gas-phase reaction Ge(NMe2)2 → GeH(NMe2) + MeN=CH2 by CCSD(T)//PBE0-D3(BJ) (remark: not checked against measurements) => reaction enthalpy at 298 K 134.4 kJ/mol
gas-phase dissociative ionization e⁻ + Si(vinyl)Cl → SiCl + C2H3⁺ + 2 e⁻ by ωB97M-V//ωB97X-D3(BJ) (remark: not checked against measurements) => thermochemical threshold energy at 0 K 12.11 eV
amorphous In-Ga oxide (In:Ga = 1:5), Ga atom (bonded to 4 O; 3.81 Å from the defect) at an O vacancy holding two H (charge 0; as two H on metals; the missing O was bonded to 3 Ga; nearest metals Ga at 2.0 Å, Ga at 2.0 Å, Ga at 2.5 Å, Ga at 3.2 Å and Ga at 3.6 Å) by LAK on r2SCAN geometries (remark: such values missed their lab check; a learned potential made the glass) => quadrupole coupling C_Q of ⁷¹Ga 20.4 MHz
gaseous 1-dimethylamino-2-propanol (Hdmap), C atom (bonded to 2 H, N and C), isolated molecule by r2SCAN ΔSCF on r2SCAN+rVV10 geometries => core-level C 1s binding energy (from the vacuum level, calibrated to one measured line) 291.22 eV, core-level C 1s binding-energy shift (relative to C bonded to 4 H in gaseous CH4) 0.38 eV, initial-state part of the C 1s shift (relative to C bonded to 4 H in gaseous CH4) 1.28 eV, final-state (screening) part of the C 1s shift (relative to C bonded to 4 H in gaseous CH4) -0.90 eV
GaMe3 adsorbed on fluorinated rutile TiO2(110), with 5.2 terminal F and 5.2 bridging F per nm², coverage 0.87 per nm², reacted: split into GaCH3 (on F and O) and C2H6 (unbound), 2 Ga-C bonds opened and 1 C-C bond formed by rev-vdW-DF2//r2SCAN+rVV10 (remark: not checked against measurements; depends on the slab's thickness; the surface is metastable, as it has a lower form; other products may be lower) => reactive adsorption energy from the gas (negative if exothermic) -2.88 eV
interstitial O2 molecule in amorphous In-Ga-Zn oxide (In:Ga:Zn = 3:1:2), charge -2, as a peroxide ion, with O bonded to Ga at 2.01 Å, In at 2.27 Å, and O bonded to Ga at 2.01 Å, In at 2.42 Å by DFT (r2SCAN) (remark: a learned potential made the glass; in a larger cell the conduction band may take its electrons) => O-O bond length 1.473 Å, highest harmonic wavenumber of the defect's atoms, with the host held 894 cm-1, mean Bader charge of that O -0.71 e
the reaction TiF* → Ti* + F* on Si/Ti-terminated Ti5Si3(0001) by r2SCAN+rVV10//rev-vdW-DF2 (remark: this method puts whole depositions too far uphill; run without spin, with rev-vdW-DF2's change with spin added; the program warned about an electronic state) => reaction energy (each species adsorbed separately) -0.30 eV
oxygen interstitial defect in amorphous In-Ga-Zn oxide of metal composition In:Ga:Zn = 2:3:1, at a site where it rests at charge 0 as a peroxide ion, with O bonded to In at 2.12 Å, In at 2.19 Å, and O bonded to Ga at 2.00 Å, Ga at 2.03 Å, Fermi level at the conduction band minimum, against ½O2 by DFT (r2SCAN) (remark: a learned potential made the glass; not checked against measurements, and a related check on crystals missed; a single hole may be bound too weakly; one site in one model) => formation energy (charge -1) 0.07 eV
polar orthorhombic (Pca21) ZrO2 with Al on 6.25% of the cation sites, Sc on 6.25% of the cation sites and compensating vacancies on 3.12% of the O sites, stress-free, one quasi-random Zr28Al2Sc2O62 cell by HSE06 on r2SCAN+rVV10 geometries (remark: not checked against measurements; a more distorted form of the stress-free polar phase is lower) => computed band gap (counting any defect levels) 5.21 eV
gas-phase dissociative ionization e⁻ + Si(NEt2)(OMe)3 → Si(OMe)3⁺ + NEt2 + 2 e⁻ by ωB97M-V//ωB97X-D3(BJ) (remark: not checked against measurements) => thermochemical threshold energy at 0 K 10.38 eV
bare W(100), one impact of a neutral 15 eV He atom, incident along the normal, on a line that passes 0.46 Å from W at the top and 1.80 Å from W 1.5 Å below the top, slab at 0 K, depths below the host's highest atom, negative above it by r2SCAN molecular dynamics (remark: one trajectory, not a mean) => kinetic energy of the projectile (at 14.8 fs) 13.02 eV, kinetic energy of the projectile (at 17.3 fs) 13.52 eV, kinetic energy of the projectile (at 19.9 fs) 13.83 eV, kinetic energy of the projectile (at 22.4 fs) 14.01 eV, kinetic energy of the projectile (at 27.4 fs) 14.13 eV, kinetic energy of the projectile (at 29.8 fs) 14.14 eV
Hf0.5Zr0.5O2 (polar orthorhombic Pca2₁) doped with Ba on 6.25% of the cation sublattice and charge-balanced by vacancies on 3.12% of O sites, zero stress, one Hf15Zr15Ba2O62 special quasirandom structure (SQS) by r2SCAN+rVV10 => mean static permittivity (at fixed strain) 23.5, static permittivity along the long axis a (at fixed strain) 21.2, static permittivity along b (at fixed strain) 23.4, static permittivity along the polar axis c (at fixed strain) 25.9
InGaZnO4 (amorphous, low density, 5.24 g/cm³), O atom (neighbours Ga at 1.80 Å (which has 4 O), Zn at 1.92 Å (4 O), Zn at 1.94 Å (2 O); 2.68 Å from the defect) at an O vacancy (charge 0; the missing O was bonded to 1 Ga and 2 Zn; nearest metals Zn at 1.4 Å, Zn at 1.6 Å, Ga at 1.6 Å, Zn at 3.5 Å and Ga at 3.6 Å) by LAK ΔSCF on r2SCAN geometries (remark: not checked against measurements; a learned potential made the glass) => core-level O 1s binding-energy shift (relative to its element's mean in the defect-free film) -0.08 eV
amorphous In-Zn oxide (In:Zn = 1:3), Zn atom (neighbours O at 1.97, 1.98 and 2.01 Å; H at 1.67 Å; nearest metal Zn at 2.69 Å; 1.67 Å from the defect) at interstitial H (charge -1; as H on metal; nearest metals Zn at 1.7 Å, Zn at 1.7 Å, Zn at 2.6 Å, Zn at 2.6 Å and Zn at 2.7 Å) by DFT (r2SCAN) (remark: such values missed their lab check; a learned potential made the glass; usually not the lowest form at this charge) => quadrupole coupling C_Q of ⁶⁷Zn 11.3 MHz, field-gradient asymmetry η 0.36
I adsorbed on clean Ag(111), coverage 1.2 nm⁻², 0.86 nm² supercell by r2SCAN+rVV10 => mean Bader charge (added I bonded to 3 Ag, in an fcc hollow) -0.34 e, mean I-Ag bond length (added I bonded to 3 Ag, in an fcc hollow) 2.889 Å
reaction Mo(C6H6)2(g) + 4 O3(g) → Mo(s) + C6H6(g) + 6 CO2(g) + 3 H2(g) by CCSD(T) with measured sublimation enthalpies => reaction enthalpy at 298 K -33.04 eV